Q: What does DFT (r2SCAN) give for an O atom (bonded to 2 In and 2 Ga; 3.84 Å from the defect) at an O vacancy with one H 3.4 Å away (charge +1; as H on metal; the missing O was bonded to 1 In and 3 Ga; the metals nearest to the vacant site are Ga at 1.8 Å, Ga at 2.0 Å, Ga at 2.2 Å, In at 2.7 Å and Ga at 3.3 Å) in amorphous InGaO_x (In/Ga = 1/2) (remark: such values missed their lab check; a learned potential made the glass)?
A: The ¹⁷O quadrupole coupling constant (C_Q) is -1.52 MHz and the electric-field-gradient (EFG) asymmetry η is 0.61.

Q: What does PBEsol at r²SCAN's lattice give for interstitial H in zinc-blende ZnSe [F-43m] (charge -1, C2v symmetry, local vibrational mode: the highest of 3, an asymmetric Zn-H-Zn stretch) (remark: the structure may be metastable in r2SCAN)?
A: The harmonic wavenumber for a supercell of 64 lattice sites with single-k-point sampling is 1291 cm-1.

Q: What does DD-RSH-CAM give for sodium incorporated on the lead sublattice in tetragonal PbTiO3 (remark: a charge may not be stable; this method missed its lab check)?
A: The trap level Et − Ev (+/−) is 0.06 eV and the trap depth Ec − Et (+/−) is 3.80 eV.

Q: What does DFT (r2SCAN) give for diffusion of the interstitial B along the (114)[1-10] symmetric tilt grain boundary in C11b MoSi2 (remark: not checked against measurements)?
A: The point-defect segregation energy from bulk MoSi2 (negative if exothermic) is -1.36 eV.

Q: What does r²SCAN+rVV10//rev-vdW-DF2 give for SiH3CH3* → CH3* + SiH3* on tetragonal WSi2(112) (Si-terminated) with 4.0 N(CH3)2/nm² preadsorbed (surface cell area 1.24 nm²) (remark: the same calculation in rev-vdW-DF2 missed its lab check on clean surfaces' barriers; the barrier may be too low, as DFT didn't follow the whole path)?
A: The activation energy from the adsorbed reactant is 1.82 eV, the reverse barrier referenced to the products adsorbed separately is 2.39 eV and the apparent activation barrier, referenced to the gas-phase reactant is 1.51 eV.

Task: estimate the r²SCAN+rVV10 on rescaled rev-vdW-DF2 geometries result for outward migration of atomic hydrogen at the aluminum-terminated (100) surface of NiAl (10.6 H/nm² adlayer (7 per cell), initial state: weakest-bound atom at its most stable site up to 2.15 Å deep, final state: at its most stable surface site, others adsorbed throughout) (remark: not checked against measurements).
Answer: Ea (overall, without ZPE) 0.11 eV

Q: What does r²SCAN+rVV10//rev-vdW-DF2 give for the reaction Hf(MeCp)* → Hf* + (MeCp)* on Hf/N-terminated HfN(100) (remark: the same calculation in rev-vdW-DF2 missed its lab check; DFT didn't follow the whole path)?
A: The activation energy from the adsorbed reactant is 1.30 eV.

Q: What does HSE06-D3(BJ)//r²SCAN+rVV10 give for the reaction O-H* + O-AlEt2* → (O)2AlEt* + C2H6 (later ligand exchange; following O-H* + AlEt3 → O-AlEt2* + C2H6; the grafted Al is bonded to one O and one OH of the surface) on hydroxylated h-La2O3(0001) with 10.0 OH/nm² (1.20 nm² surface cell) (remark: not checked against measurements; may be largely strain; other bonds change too)?
A: The reaction energy with products at infinite separation is -0.50 eV, the reaction energy with products still adsorbed is -0.83 eV and the energy cost of desorbing the gaseous product from the surface is 0.33 eV.

Task: estimate the HSE06 ΔSCF on r²SCAN+rVV10 geometries result for an O atom (in C2H6AlO; bonded to C and Al; accepting an H bond from O) of the adsorbed product of the step O-AlMe2* + N2O → O-AlMe(OMe)* + N2 (earlier: AlMe3 monomer binds at O-H and loses Me as CH4) on α-cristobalite SiO2(101) with 4.9 Q³ silanols/nm² (coverage = 0.61/nm2) (remark: not checked against measurements; the product may have lower forms).
Answer: O 1s core-level shift (CLS) from the line of O bound to N in gas-phase N2O -4.53 eV

Task: estimate the r²SCAN+rVV10 result for Pca2₁ HfO2 with Ba on 3.12% and Ta on 6.25% of the cation sites (cell and ions relaxed to zero stress, single Hf29Ta2BaO64 SQS cell).
Answer: Ta effective coordination number 6.7, mean bond length around Ta 2.050 angstrom, Hf effective coordination number 6.7, mean bond length around Hf 2.132 angstrom, Ba effective coordination number 7.0 and mean bond length around Ba 2.482 angstrom

Q: What does r²SCAN+rVV10 give for NO adsorbed on single-layer WSe2 without a substrate (molecular adsorption, coverage 0.66 nm⁻²) (remark: not checked against measurements)?
A: The adsorption energy E_ads (negative = exothermic) is -0.14 eV.

Task: estimate the r²SCAN ΔSCF on r²SCAN+rVV10 geometries result for a C atom (bonded to 3 C and Pt) of intact adsorbed Pt(MeCp)Me3 on clean Co(0001) (coverage = 1.19/nm2) (remark: its lab check passed, but had no case like this; at best metastable, as a reacted form is lower).
Answer: EB(C 1s) (EF = 0, calibrated to one experimental line) 285.16 eV

Task: estimate the HSE06 on r²SCAN geometries result for an O atom (bonded to 4 Zn; 3.06 Å from the defect) at an O vacancy holding one H (charge -1; as H on metal; the missing O was bonded to 4 Zn; nearest metals Zn at 1.6 Å, Zn at 1.8 Å, Zn at 1.8 Å, Zn at 2.5 Å and Zn at 3.4 Å) in amorphous GaZnO_x (Ga/Zn = 1/5) (remark: such values missed their lab check; a learned potential made the glass; metals trap two of the electrons, and in HSE06 such forms are almost never as stable as charge +1; the sign means little, as η is near 1).
Answer: ¹⁷O quadrupole coupling constant (C_Q) 3.13 MHz

Task: estimate the DFT (r2SCAN) result for interstitial chlorine in Al3 Ga1 P4 [P-43m] (atomically ordered alloy).
Answer: QTAIM charge of the Cl atom with the defect in the +1 charge state -0.77 e and QTAIM charge of the Cl atom with the defect in the -1 charge state -1.01 e

Q: What does DFT (r2SCAN) give for an O atom (bonded to 1 Ga and 3 Zn; 2.68 Å from the defect) at an O vacancy holding two H (charge 0; as two H on metals; the missing O was bonded to 2 Ga and 2 Zn; nearest metals Zn at 1.7 Å, Ga at 2.0 Å, Ga at 2.2 Å, Zn at 2.4 Å and Zn at 3.5 Å) in amorphous Ga-Zn oxide (Ga:Zn = 2:1) (remark: such values missed their lab check; a learned potential made the glass)?
A: The ¹⁷O quadrupole coupling constant (C_Q) is 1.87 MHz and the electric-field-gradient (EFG) asymmetry η is 0.54.

Q: What does r²SCAN molecular dynamics give for the Al recoil in Al1 N1 [P63mc] (wurtzite, coordinated by 4 N, 192-atom supercell at 0 K, recoil direction about 3° from [0001] and 3° from the direction to a bonded neighbor, impact parameter 0.1 Å with the N atom 1.9 Å ahead)?
A: The maximum excursion d_max of the primary knock-on atom (PKA) following a recoil of 35.7 eV is 1.23 angstrom, the maximum excursion d_max of the primary knock-on atom (PKA) following a recoil of 42.8 eV is 1.32 angstrom, the maximum excursion d_max of the primary knock-on atom (PKA) following a recoil of 51.4 eV is 1.43 angstrom, the maximum excursion d_max of the primary knock-on atom (PKA) following a recoil of 61.6 eV is 1.55 angstrom, the maximum excursion d_max of the primary knock-on atom (PKA) following a recoil of 74 eV is 1.70 angstrom and the maximum excursion d_max of the primary knock-on atom (PKA) following a recoil of 88.7 eV is 1.91 angstrom.

Task: estimate the r²SCAN+rVV10 result for the reaction SiH2Cl2 → SiH2Cl* + Cl* (dissociative adsorption) on bare wurtzite ZnO(10-10) (1.34 nm² supercell) (remark: the path is probably at a poor site).
Answer: ZPVE correction to the reaction energy from separated reactants to the product 0.03 eV

Q: What does DFT-PBEsol give for the band of the umbrella of CH3 bonded to Si (3 modes per cell) at the reacting site after the step SiMe3(NMe2) → SiMe3* + NMe2* on bare (110) surface of GaAs (cell area 1.4 nm²) (remark: not checked against measurements; the product may have lower forms)?
A: The infrared intensity per cell for polarization perpendicular to the surface is 8.8 km/mol.

Task: estimate the rev-vdW-DF2//r²SCAN+rVV10 result for the reaction O-H* + Pt(MeCp)Me3 → O-Pt(MeCp)Me2* + CH4 (first ligand exchange) on hydroxylated α-Al2O3(0001) slab carrying 15.3 bridging OH groups per square nanometre (1.37 nm² supercell) (remark: not checked against measurements).
Answer: binding energy of the reactant to the surface (negative if bound) -0.68 eV, reaction energy after byproduct desorption, relative to the separated reactants -0.23 eV, reaction energy at the best site found, after byproduct desorption and relative to the separated reactants -0.81 eV, ΔE (separated reactants → adsorbed products, before desorption) -0.41 eV and ΔE for desorption of the volatile product 0.19 eV

Q: What does rev-vdW-DF2 give for an adlayer of MeCp on Si-terminated HfSi(210) (axes b < c < a) (2.14 nm² cell) (remark: a forced packing, past saturation)?
A: The work function Φ at 4.2 nm⁻² is 4.07 eV and the Bader net charge per adsorbed species (mean) at 4.2/nm² is -0.55 e.

Task: estimate the r²SCAN-D4//ωB97X-D3(BJ) result for the gas-phase dissociative electron attachment e⁻ + TiCl3(dmp) → TiCl2(dmp)⁻ + Cl (dmp: 3-dimethylaminopropyl) (remark: not checked against measurements).
Answer: thermochemical threshold Eth(0 K) 3.32 eV

Q: What does r²SCAN+rVV10 give for one Ar atom on free-standing graphene with a four-atom hole (one C and its three neighbours) (remark: r2SCAN+rVV10 missed its lab check on the few such cases measured)?
A: The transition-state energy ETS for crossing the membrane, relative to the free gas is 4.80 eV and the E_ads (physisorption, negative = bound) is -0.113 eV.

Q: What does r²SCAN+rVV10 give for the band of the C-H stretch of CH2 bonded to C and two Ru (the lower in wavenumber of 2 such; 2 modes per cell) at the reacting site after the step Et* → CH2=CH2* + H* (earlier: Et is adsorbed alone) on clean Ru(0001) (cell area 1.0 nm²) (remark: the product may have lower forms)?
A: The mean internuclear distance r of the bonds taking part in the stretch is 1.143 angstrom and the longitudinal Cartesian force constant between the bonded atoms is 19.4 eV/Å².

Q: What does r²SCAN+rVV10//rev-vdW-DF2 give for the reaction NiCp(NO)* → Ni(NO)* + (Cp)* on Ni(111) (remark: the same calculation in rev-vdW-DF2 missed its lab check; only an estimate, as no saddle converged)?
A: The activation energy from the adsorbed reactant is 0.76 eV and the apparent activation barrier, referenced to the gas-phase reactant is -1.81 eV.